Crystal & Symmetry & System & Theory & Remark & ε$_{zz}$ (z normal to the (11$\bar{2}$0) plane) [%] \\
\hline
rhombohedral ordered Si$_{0.5}$Ge$_{0.5}$ & R3m & -0.5% biaxial strain parallel to (11$\bar{2}$0) & GGA-PBEsol & - & 0.249 \\
trigonal HfTi$_2$CN$_2$ & P3m1 & -1.5% biaxial strain parallel to (11$\bar{2}$0) & GGA-PBEsol & - & 0.894 \\
hexagonal GaLuO$_3$ & P6$_3$/mmc & -2.4% biaxial strain parallel to (11$\bar{2}$0) & GGA-PBE & - & 2.569 \\
Zn2STe & P3m1 & -1.5% biaxial strain in the (11-20) plane & GGA-PBEsol & - & 1.323 \\
trigonal ordered MgS$_{0.5}$Te$_{0.5}$ & P3m1 & -1% biaxial strain parallel to (11$\bar{2}$0) & GGA-PBEsol & - & 1.093 \\
rhombohedral TiSi$_3$O$_8$ & R$\bar{3}$m & -0.75% biaxial strain parallel to (11$\bar{2}$0) & GGA-PBEsol & - & 0.811 \\
CuPt-ordered In2AsSb & R3m & +0.8% biaxial strain in the (11-20) plane & GGA-PBEsol & - & -0.580 \\
trigonal VTiHfN$_3$ & P3m1 & -0.8% biaxial strain parallel to (11$\bar{2}$0) & GGA-PBE & doubtful & 0.587 \\
rhombohedral GeSi$_2$N$_4$ & R3m & +3.6% biaxial strain parallel to (11$\bar{2}$0) & DFT-LDA & - & -1.097 \\
hexagonal Co$_6$MoAl & P$\bar{6}$m2 & -1.6% biaxial strain parallel to (11$\bar{2}$0) & GGA-PBE & - & 1.686 \\
rhombohedral ZnY$_2$O$_4$ & R3m & -1.5% biaxial strain parallel to (11$\bar{2}$0) & GGA-PBE & - & 1.512 \\
Ti2InC & P63/mmc & -1.5% biaxial strain in the (11-20) plane & GGA-PBEsol & - & 0.703 \\
rhombohedral chromium(III) telluride (Cr$_2$Te$_3$) & R$\bar{3}$ & -1% biaxial strain parallel to (11$\bar{2}$0) & GGA-PBEsol & - & 0.727 \\
hcp Re & P63/mmc & +1% biaxial strain in the (11-20) plane & GGA-PBE & - & -0.782 \\
hexagonal sodium peroxide (NaO) & P$\bar{6}$2m & -0.8% biaxial strain parallel to (11$\bar{2}$0) & GGA-PBE & - & 0.443 \\
rhombohedral ordered Cd$_{0.5}$Zn$_{0.5}$O & R3m & -1% biaxial strain parallel to (11$\bar{2}$0) & GGA-PBE & - & 1.157 \\